At the r2SCAN+rVV10 level, NdTcB$_2$O$_8$ in C2, #5 shows a cell volume per atom of 15.3 Å^3/atom.